First-principles data

r²SCAN run on Zr₁₁Ir₄Zn₉ in Cmmm finished: mean net atomic charge of Zr from Bader analysis = 1.34 e, mean net atomic charge of Ir from Bader analysis = -1.99 e, mean net atomic charge of Zn from Bader analysis = -0.76 e
r²SCAN run on La₂Pd₂Zn₁₅ in R3̄m finished: ε_2 at 3 eV excluding the intraband (Drude) term = 9.9, ε_2 at 5 eV excluding the intraband (Drude) term = 6.3
r²SCAN run on CaIn₄Ga₂ in P4/nbm finished: plasma frequency = 4.56 eV, rms band velocity at the Fermi level = 8.36 ×10⁵ m/s, resistivity–mean free path product (ρλ) = 21.0 ×10⁻¹⁶ Ω m², smallest intraband plasma frequency = 3.34 eV, largest intraband plasma frequency = 5.06 eV, resistivity scaling figure of merit ρλ for the best axis = 17.4 ×10⁻¹⁶ Ω m²
r²SCAN run on NdZn in Pm3̄m finished: L* value = 79, CIE a* = 0.00, b* = 0.00, metric chroma C*_ab = 0.00
r²SCAN+U+rVV10 run on Ag5NiBr8 in Immm finished: shortest Ni–Br bond length = 2.59 Å, shortest Ag–Br bond length = 2.72 Å
r²SCAN+rVV10 run on Sr₆Ge₂ON in P2₁/c finished: mean Bader basin volume V_Bader of Sr = 20.4 Å^3, mean Bader basin volume V_Bader of Ge = 50.9 Å^3, mean Bader basin volume V_Bader of O = 16.8 Å^3, mean Bader basin volume V_Bader of N = 19.4 Å^3
r²SCAN run on Cs₂BaBe₂F₈ in R3̄m finished: atomic volume = 16.6 Å3/atom
r²SCAN run on Pd₃PtSi₄ in Pm finished: 4d-projected electron count per Pd site in the occupied bands = 9.2, E_F-referenced center of mass of the occupied Pd 4d partial DOS = -4.69 eV, 5d-projected electron count per Pt site in the occupied bands = 8.9, E_F-referenced center of mass of the occupied Pt 5d partial DOS = -4.98 eV, 3p-projected electron count per Si site in the occupied bands = 2.7, E_F-referenced center of mass of the occupied Si 3p partial DOS = -4.67 eV